Calculated properties

- bilayer of α-In2Se3-type Ga2S3 (fourfold side down) midway between AbBcA BaAcB and AbBcA CbBaC stacking, bottom-up stacking notation, uppercase anions: HSE06-D3(BJ) on r2SCAN+rVV10 geometries (remark: not checked against measurements; sensitive to the layer spacing, which this method didn't relax) energy relative to AbBcA BaAcB stacking 21.11 meV per unit cell
- bilayer of α-In2Se3-type Ga2Se3 (fourfold side down) in AbBcA AcCbA stacking, bottom-up stacking notation, uppercase anions: rev-vdW-DF2 (remark: not checked against measurements; rough, as the gap is nearly or fully closed; sensitive to the choice of valence shells) energy relative to AbBcA BaAcB stacking 77.95 meV per unit cell, interlayer spacing between the facing atomic planes 3.854 Å
- a bilayer of α-In2Se3-type In2S3 (fourfold side down) in AbBcA CbBaC stacking, sites lettered from the bottom, anions in capitals: HSE06-D3(BJ) on r2SCAN+rVV10 geometries (remark: not checked against measurements; a layer's own planes slip at some shifts, so it may keep its form only by symmetry; sensitive to the layer spacing, which this method didn't relax) energy relative to AbBcA BaAcB stacking 0.11 meV per unit cell
- bilayer of α-In2Se3 (fourfold side down) midway between AbBcA BaAcB and AbBcA CbBaC stacking, bottom-up stacking notation, uppercase anions: LDA (remark: not checked against measurements; rough, as the gap is nearly or fully closed; a layer's own planes slip at some shifts, so it may keep its form only by symmetry) energy relative to AbBcA BaAcB stacking 22.45 meV per unit cell, interlayer spacing between the facing atomic planes 2.994 Å, electrostatic potential step (vacuum above minus below) -2057.5 mV